Calculated properties

Formula	Space group	Case	Method	Result
calcium metagermanate perovskite	Pnma, orthorhombic	arsenic replacing oxygen (5-fold site), sublattice concentration 1/24	HSE06 hybrid DFT	calculated maximum gap around the Fermi energy 1.964 eV; calculated E_gap (HOMO-LUMO) 1.964 eV; net μ_spin per cell 1 μ_B; largest atomic spin magnetic moment 0.380 μ_B
InGaAl2N4	C2/m	neutral N vacancy (next to 3 Al, 2 Ga and 1 In), 32-atom cell	optB88-vdW	calculated maximum gap around the Fermi energy 1.574 eV; calculated E_gap (HOMO-LUMO) 0.000 eV